Task: estimate the DFT-HSE06 result for the copper interstitial in zinc-blende InAs (space group F-43m, #216) (charge state +1).
Answer: Cu–As distance to the 3 nearest As neighbors 2.51 Å, Cu–In distance to the 3 nearest In neighbors 2.83 Å and distance between Cu and its 4th closest As neighbour 3.30 Å

Q: What does DFT-PBEsol give for the band of the antisymmetric C-H stretch of CH3 bonded to Si (the lower in wavenumber of 2 such; 2 modes per cell) at the reacting site after the step SiMe3(NMe2) → SiMe3* + NMe2* on clean α-Al$_2$O$_3$(0001) surface (in-plane cell area of 1.4 nm²) (remark: such values missed their lab check in r2SCAN+rVV10; the product may have lower forms)?
A: The harmonic vibrational frequency (intensity-weighted average) is 3035 cm⁻¹.

Task: estimate the HSE06 on r2SCAN geometries result for a Ga atom (bonded to 5 O at 1.92 to 1.99 Å) (the higher in coupling of 2 such) in amorphous Ga2O3 (defect-free, quenched sample 2) (remark: such values missed their lab check; a learned potential made the glass).
Answer: quadrupole interaction constant C_Q of the ⁷¹Ga nucleus -13.5 MHz

Task: estimate the RPBE on rescaled r2SCAN geometries result for the Ru_Cu-B_i pair in Cu (space group Fm-3m, #225) (108-site cell, d$_{pair}$ = 4.09 Å, 1 host neighbor in common, CN(B–Cu) = 6) (remark: not checked against measurements; the lone B has another site of nearly the same energy; may not be converged with the k-mesh).
Answer: E$_b$ (positive if bound) 0.044 eV